| compound | symmetry | system | method | remark | result |
|---|---|---|---|---|---|
| tetragonal (P42/nmc) Hf0.5Zr0.5O2 with Er on 6.25% of the cation sites and compensating vacancies on 1.56% of the O sites | - | clamped to the polar phase's (111) plane at 0% biaxial strain, in its own lowest orientation, one quasi-random Hf15Zr15Er2O63 cell | GGA-PBEsol | not checked against measurements | mean optical permittivity 5.31 |
| zinc at the [1-10] tilt Σ3 (112) symmetric coincidence-site-lattice grain boundary in BCC Mo | - | one solute atom per 0.73 nm² | GGA-PBEsol | the same calculation in r2SCAN missed its lab check | segregation energy from a substitutional site in bulk Mo (negative if bound) (most stable site) -0.16 eV |
| c-Si | - | substitutional molybdenum impurity | DD-RSH-CAM | - | only stable charge 0.00 e |
| aqueous-phase conversion of [Hf(OH)5(H2O)]⁻ to [Hf(OH)6]²⁻ with release of H⁺ | - | - | ωB97M-V/C-PCM//B3LYP-D4 with no outer waters and a literature proton hydration energy | the same calculation in ωB97M-V/SMD missed its lab check | pKa at 25 °C 15.2 |
| Σ31 (7-32)[11-2] symmetric tilt grain boundary in fcc Al | - | - | r²SCAN | this method missed its lab check | grain boundary energy 0.572 J/m²; excess volume per area 0.30 Å |
| solid Al(hfac)3 | - | molecular crystal, space group P21/c, 4 formula units per primitive cell, hypothetical packing copied from the Cr analogue | rev-vdW-DF2 | - | mean Al-O bond length 1.895 Å; shortest intermolecular F-C contact 2.95 Å; shortest intermolecular F-H contact 2.43 Å; shortest intermolecular F-F contact 2.75 Å; shortest intermolecular Al-F contact 4.01 Å |
| perovskite compound LaAlO3 | - | (001) film at 0% biaxial strain, space group C2/c | r2SCAN+rVV10 | not checked against measurements; its symmetry isn't settled | mean bond length of La 2.650 Å; shortest bond of La 2.524 Å; effective coordination number of La 11.4; largest displacement of La from its ideal site 0.00 Å; mean bond length of Al 1.896 Å; shortest bond of Al 1.896 Å |
| gaseous SiHFBr2 | - | name: dibromofluorosilane | r2SCAN-D4//ωB97X-D3(BJ) | not checked against measurements | adiabatic electron affinity 0.87 eV; anion vertical detachment energy 2.73 eV |
| interstitial B in a stack of amorphous Al2O3 between Mo(110) electrodes with 6.2 more O per nm² | - | 1.2 Å from the electrode's outer plane at interface 1, 8.9×10¹³ per cm² | LAK | one site in one model; not checked against measurements | formation energy at the electrode's Fermi level (against α-rhombohedral B) 0.35 eV |
| amorphous HfO2 between Ru(0001) electrodes | - | Ru atom (bonded to 9 Ru at 2.54 to 2.75 Å and 1 Hf at 2.69 Å; in the electrode's outer plane) in a stack | r2SCAN ΔSCF | atoms' shifts narrowly missed their lab check; one small model of the interface; the stack has a lower, rebuilt form | difference of the Ru 3d binding energy from that of gaseous RuO4 (the solid's counted from the Fermi level, and the gas's from the vacuum level) -15.65 eV; core-level Ru 3d binding-energy shift (relative to the mean line inside the electrode) -0.51 eV |
| Cs + Ta system (two neutral atoms in free space) | - | lowest electronic state found, relative to the separate atoms | scalar-relativistic Hartree-Fock | not checked against measurements; lacks spin-orbit coupling, which matters here | interaction energy (2 Å apart) 8.194 eV; interaction energy (2.2 Å apart) 4.041 eV; interaction energy (2.4 Å apart) 2.098 eV; interaction energy (2.6 Å apart) 1.193 eV; interaction energy (2.8 Å apart) 0.755 eV |
| amorphous In-Ga-Zn oxide (In:Ga:Zn = 1:2:1) | - | metal atom (of those within 4 Å) whose 1s level changes most at an O vacancy (charge +2) | LAK on r2SCAN geometries | such values missed their lab check; a learned potential made the glass; some sites include a lasting rearrangement of the glass | size of the quadrupole coupling C_Q of ⁶⁷Zn (mean over 5 sites where that is Zn) 40.3 MHz; size of the quadrupole coupling C_Q of ⁶⁷Zn (lowest of 5 sites where that is Zn) 27.8 MHz; size of the quadrupole coupling C_Q of ⁶⁷Zn (highest of 5 sites where that is Zn) 56.9 MHz; scatter (1σ) of the size of the quadrupole coupling C_Q of ⁶⁷Zn (over 5 sites where that is Zn) 11.6 MHz; size of the quadrupole coupling C_Q of ⁷¹Ga (mean over 7 sites where that is Ga) 28.7 MHz; size of the quadrupole coupling C_Q of ⁷¹Ga (lowest of 7 sites where that is Ga) 9.5 MHz |
| Lu3Ir | Pnma, orthorhombic | r2SCAN structure, axes c < a < b | r2SCAN + spin-orbit coupling | - | ballistic conductance per area (across the (001) plane) 0.193 ×10¹⁵ S/m²; ballistic conductance per area (across the (100) plane) 0.179 ×10¹⁵ S/m²; ballistic conductance per area (across the (010) plane) 0.194 ×10¹⁵ S/m²; ballistic conductance per area (across the (110) plane) 0.185 ×10¹⁵ S/m²; ballistic conductance per area (across the (101) plane) 0.183 ×10¹⁵ S/m²; ballistic conductance per area (across the (011) plane) 0.197 ×10¹⁵ S/m² |
| HCOOH on hydroxylated h-La2O3(0001) (10.0 OH/nm²) | - | coverage 0.83 per nm², intact | r2SCAN+rVV10 | not checked against measurements; one of several forms of this termination; the surface is metastable, as it has a lower form; at best metastable, as a reacted form is lower in r2SCAN+rVV10; a bond of the surface opens | adsorption energy (negative if bound) -0.68 eV |
| hydrogen transfer from adsorbed hfac to the Rh(111) surface to form CF3C(O)CC(CF3)O* + H* | - | hfac: hexafluoroacetylacetonate | RPBE//rev-vdW-DF2 | - | activation barrier from the adsorbed reactant 0.83 eV |
| substitutional Ti impurity at a lattice site 2.2 Å beneath the (110) surface of Nb | - | - | rev-vdW-DF2 | this method missed its lab check on pure metals | substitution energy (Ti taken from solid Ti, Nb returned to solid Nb) 0.03 eV; segregation energy (from the like site 4.6 Å deep, negative if this site is favored) -0.03 eV |